## Ru₂HfGa (space group P4/mmm)
r2SCAN results
perceptual lightness L*: 75
a* (CIELAB colour): -2
CIELAB yellow-blue coordinate b*: -1
metric chroma C*ab: 2